Task: estimate the DFT-PBEsol result for a two-dimensional crystal of Ga4Te2SeS (uniaxial strain ε_xx = -1%, x ∥ shortest lattice vector) (remark: doubtful).
Answer: ionisation energy 5.44 eV

Task: estimate the HSE06@PBE result for a two-dimensional crystal of WSe2 (under an in-plane biaxial strain of +1%).
Answer: ionisation energy 5.28 eV

Task: estimate the DFT-r2SCAN result for a two-dimensional crystal of ZrSe2.
Answer: ionisation energy 5.98 eV

Q: What does PBE+D3(BJ) give for a two-dimensional crystal of SnS2 (under an in-plane biaxial strain of +3%)?
A: The ionisation energy is 6.97 eV.

Q: What does DFT-PBE give for a sheet of In4TeSeS2 (remark: doubtful)?
A: The ionisation energy is 5.69 eV.

Task: estimate the PW91 result for a two-dimensional crystal of GeSb2SeTe3 (remark: doubtful).
Answer: ionisation energy 5.15 eV

Task: estimate the DFT-PBEsol result for a two-dimensional crystal of CdMgCl4 (under an in-plane biaxial strain of +1.5%).
Answer: ionisation energy 7.95 eV

Q: What does DFT-HSE06 give for a sheet of SnGeSe2 (+1.2% biaxial strain in its plane) (remark: doubtful: the k-points may have missed a band edge, or a crossing of bands)?
A: The ionisation energy is 5.25 eV.

Task: estimate the DFT-PBEsol result for a two-dimensional crystal of GaBi2SbTe6.
Answer: ionisation energy 5.13 eV

Task: estimate the DFT-PBEsol result for a two-dimensional crystal of Sn4S2SeTe.
Answer: ionisation energy 4.16 eV

Q: What does HSE06@PBE give for a two-dimensional crystal of GeP (under an in-plane biaxial strain of +1.2%)?
A: The ionisation energy is 6.02 eV.

Q: What does DFT-PBE give for a sheet of In2Ga2Se3Te (+3% biaxial strain in its plane) (remark: doubtful)?
A: The ionisation energy is 5.51 eV.

Task: estimate the LAK result for a sheet of InSbSeTe2 (-1% biaxial strain in its plane) (remark: doubtful: the k-points may have missed a band edge, or a crossing of bands).
Answer: ionisation energy 5.53 eV

Q: What does DFT-PBE give for a two-dimensional crystal of Bi2Se3?
A: The ionisation energy is 5.98 eV.

Task: estimate the PBE0 result for a two-dimensional crystal of CdMgI4.
Answer: ionisation energy 7.28 eV

Q: What does DFT-r2SCAN give for a sheet of PtSe2 (-1% biaxial strain in its plane)?
A: The ionisation energy is 5.95 eV.

Q: What does PBE0@PBE give for a two-dimensional crystal of Pt2SnS2Te3Se (remark: doubtful)?
A: The ionisation energy is 6.07 eV.

Q: What does DFT-HSE06 give for a two-dimensional crystal of In2TeSe (remark: doubtful)?
A: The ionisation energy is 5.90 eV.

Task: estimate the DFT-PBEsol result for a sheet of GeSe (-1% uniaxial strain in its plane, at right angles to a shortest lattice vector).
Answer: ionisation energy 4.27 eV

Task: estimate the DFT-PBEsol result for a sheet of GeSnSe4.
Answer: ionisation energy 5.73 eV

Task: estimate the optB88-vdW result for a two-dimensional crystal of GaAl2InSe6 (under an in-plane biaxial strain of +3.6%) (remark: doubtful).
Answer: ionisation energy 6.25 eV

Q: What does DFT (LDA) give for a two-dimensional crystal of MgSnO2 (under an in-plane biaxial strain of -1%) (remark: doubtful: it relaxed to a cell whose proportions differ from the given one's by over 8%)?
A: The ionisation energy is 5.24 eV.

Q: What does DFT (LDA) give for a two-dimensional crystal of PtSnS2Se2 (uniaxial ΔL/L_0 = +1% along the in-plane direction orthogonal to a shortest lattice vector) (remark: doubtful)?
A: The ionisation energy is 5.62 eV.

Q: What does PBE+D3 give for a two-dimensional crystal of CdI2?
A: The ionisation energy is 6.31 eV.